With PBEsol, we obtain for the (010) facet of Al5NiRh6 (space group #65) (6.3 Å thin film) a mean NN distance of 2.519 Å, a slab thickness between the outermost nuclei of 4.349 Å and a shortest nearest-neighbor distance of 2.492 Å.
Calculations on Ni on the Ir site (next to 12 Ir) in Ir7Nb (space group #225) (1 of 28 replaced) with PBEsol yield an energy of substitution of 0.20 eV.